Computed values

| Compound | Symmetry | Case | Theory | Remark | Result |
|---|---|---|---|---|---|
| NaCl-type HfC | - | - | r2SCAN+rVV10 | - | electronic density of states near the Fermi level (within about 0.4 eV) 0.121 states/eV per atom |
| CTi2 | No. 164 | - | LDA (VWN) | - | electronic density of states near the Fermi level (within about 0.4 eV) 0.870 states/eV per atom |
| NiRh3Al8 | Pm-3m | - | r²SCAN | - | electronic density of states near the Fermi level (within about 0.4 eV) 0.433 states/eV per atom |
| BaPdSi2Ge | No. 42 | - | r²SCAN | - | electronic density of states near the Fermi level (within about 0.4 eV) 0.327 states/eV per atom; largest normal-mode wavenumber at the simulation cell's Brillouin-zone center 330.4 1/cm; formation energy referenced to the I4mm phases of BaPdSi3 and BaPdGe3 4.779 meV/atom |
| C15 TaCo2 | Fd-3m | - | r²SCAN | - | electronic density of states near the Fermi level (within about 0.4 eV) 1.000 states/eV per atom; spin polarization around the Fermi energy 5.58 %; maximum site-projected spin moment 1.502 μB |
| Ti4O | Pm-3m | - | r²SCAN | - | electronic density of states near the Fermi level (within about 0.4 eV) 0.777 states/eV per atom |
| CoSi2 | No. 140 | - | r²SCAN | - | electronic density of states near the Fermi level (within about 0.4 eV) 0.334 states/eV per atom; largest normal-mode wavenumber at the simulation cell's Brillouin-zone center 437.9 1/cm |
| SrCu2Al9 | No. 191 | - | HSE | - | electronic density of states near the Fermi level (within about 0.4 eV) 0.325 states/eV per atom |
| Au9CdIn2 | No. 164 | - | HISS | - | electronic density of states near the Fermi level (within about 0.4 eV) 0.239 states/eV per atom |
| Zr6C | No. 162 | - | AM05 | - | electronic density of states near the Fermi level (within about 0.4 eV) 1.052 states/eV per atom |
| CaZn2GaAl | No. 22 | - | r²SCAN | - | electronic density of states near the Fermi level (within about 0.4 eV) 0.319 states/eV per atom |
| Sc4Si3Ge | Cm | - | GGA-PBEsol | - | electronic density of states near the Fermi level (within about 0.4 eV) 0.523 states/eV per atom; Voigt–Reuss–Hill shear modulus 72.12 GPa; modulus of elasticity (Hill average) 176.3 GPa; largest normal-mode wavenumber at the simulation cell's Brillouin-zone center 387.5 1/cm; formation energy referenced to the Cmcm phases of ScSi and ScGe 4.255 meV/atom; Poisson's ratio (Hill) 0.222 |
| HgPb3Sn2Te6 | No. 12 | - | r2SCAN+rVV10 | - | electronic density of states near the Fermi level (within about 0.4 eV) 0.247 states/eV per atom |
| ScPtPdIn | No. 44 | - | r²SCAN | - | electronic density of states near the Fermi level (within about 0.4 eV) 0.461 states/eV per atom |
| Fe3GaZn2 | No. 191 | - | r²SCAN | not the ground state | electronic density of states near the Fermi level (within about 0.4 eV) 0.806 states/eV per atom; largest normal-mode wavenumber at the simulation cell's Brillouin-zone center 320.0 1/cm; maximum site-projected spin moment 2.555 μB |
| Ca2CdCuGa6 | C222 | - | r²SCAN | - | electronic density of states near the Fermi level (within about 0.4 eV) 0.260 states/eV per atom; largest normal-mode wavenumber at the simulation cell's Brillouin-zone center 247.2 1/cm; formation energy referenced to the I-4m2 phases of CaCdGa3 and CaCuGa3 -7.394 meV/atom |
| Hf2Zr2S5Te3 | No. 6 | - | r2SCAN+D3(BJ) | - | electronic density of states near the Fermi level (within about 0.4 eV) 0.151 states/eV per atom |
| Ti8Pb3Ge | No. 44 | - | r2SCAN+SOC | - | electronic density of states near the Fermi level (within about 0.4 eV) 0.895 states/eV per atom |
| LaRhC2 | No. 38 | - | rev-vdW-DF2 | - | electronic density of states near the Fermi level (within about 0.4 eV) 0.212 states/eV per atom |
| TaVS5 | P-1 | - | r²SCAN | - | electronic density of states near the Fermi level (within about 0.4 eV) 0.357 states/eV per atom; Voigt–Reuss–Hill shear modulus 39.90 GPa; modulus of elasticity (Hill average) 91.78 GPa; Poisson's ratio (Hill) 0.150; polycrystalline longitudinal elastic wave velocity vl 4.527 km/s; transverse acoustic velocity vT in polycrystalline form 2.905 km/s |
| IrRhPt10 | No. 139 | - | r²SCAN | - | electronic density of states near the Fermi level (within about 0.4 eV) 1.426 states/eV per atom; largest normal-mode wavenumber at the simulation cell's Brillouin-zone center 203.3 1/cm; formation energy referenced to the P4/mmm phases of RhPt5 and IrPt5 -2.870 meV/atom |
| Hf3InN4 | No. 221 | - | GGA-PBEsol | - | electronic density of states near the Fermi level (within about 0.4 eV) 0.273 states/eV per atom; Voigt–Reuss–Hill shear modulus 117.3 GPa; modulus of elasticity (Hill average) 302.2 GPa; largest normal-mode wavenumber at the simulation cell's Brillouin-zone center 466.3 1/cm; formation energy referenced to the Fm-3m phases of HfN and InN 138.4 meV/atom; Poisson's ratio (Hill) 0.288 |
| Cu2ZrTe3 | No. 12 | - | LDA | - | electronic density of states near the Fermi level (within about 0.4 eV) 0.133 states/eV per atom |
| Zr6Ta3Ir2Rh | No. 65 | (100) biaxial strain, ε = +0.75% | HSE | - | electronic density of states near the Fermi level (within about 0.4 eV) 0.642 states/eV per atom; E_strained − E_unstrained 1.756 meV/atom; average of the two in-plane principal stresses (tension taken as positive) 1.980 GPa |
| YNi4Ge | No. 65 | - | r2SCAN-L | - | electronic density of states near the Fermi level (within about 0.4 eV) 0.680 states/eV per atom |
| Fe4AlGaB4 | No. 12 | - | TPSS | - | electronic density of states near the Fermi level (within about 0.4 eV) 0.355 states/eV per atom; spin polarization around the Fermi energy -4.73 %; maximum site-projected spin moment 1.414 μB |
| Rb2KPdF6 | No. 87 | - | vdW-DF3-opt1 | - | electronic density of states near the Fermi level (within about 0.4 eV) 0.314 states/eV per atom |
| Nb6Cu5Rh | No. 12 | - | r²SCAN | - | electronic density of states near the Fermi level (within about 0.4 eV) 0.724 states/eV per atom; largest normal-mode wavenumber at the simulation cell's Brillouin-zone center 278.7 1/cm; formation energy referenced to the P2/m phases of NbRh and NbCu -4.658 meV/atom |
| ordered SnSe1.25Te0.75 | No. 156 | - | BEEF-vdW | doubtful | electronic density of states near the Fermi level (within about 0.4 eV) 0.600 states/eV per atom |
| In6S2Se2Te5 | No. 12 | - | vdW-DF-cx | - | electronic density of states near the Fermi level (within about 0.4 eV) 0.262 states/eV per atom |
| MnCu | No. 123 | - | WC | - | electronic density of states near the Fermi level (within about 0.4 eV) 0.719 states/eV per atom; maximum site-projected spin moment 2.805 μB |
| MgAl2B6 | No. 166 | - | HSE | - | electronic density of states near the Fermi level (within about 0.4 eV) 0.080 states/eV per atom |